- Co(CO)₃ + Cl⁻ channel of DEA to gaseous CoCl(CO)₃: CCSD(T)//ωB97X-D3(BJ) (remark: not checked against measurements; some of this molecule's thresholds have a large triples correction; a ground state's spin is unsure; spin-contaminated) thermodynamic threshold (T = 0 K) -0.03 eV
- gas-phase dissociative ionization e⁻ + HfCl(NMe2) → HfCl + NMe2⁺ (rearranged) + 2 e⁻: r²SCAN-D4//ωB97X-D3(BJ) (remark: not checked against measurements; the spin-orbit correction may lower a closed shell slightly too much) thermodynamic threshold (T = 0 K) 10.06 eV
- the gas-phase dissociative electron attachment e⁻ + SeH(NEt2) → SeH⁻ + NEt2: B2GP-PLYP-D3(BJ)//ωB97X-D3(BJ) (remark: not checked against measurements) thermodynamic threshold (T = 0 K) -0.08 eV
- the gas-phase dissociative electron attachment e⁻ + Mn(EtCp)(OH) → Mn(EtCp) + OH⁻: ωB97M-V//ωB97X-D3(BJ) (remark: not checked against measurements) thermodynamic threshold (T = 0 K) 2.58 eV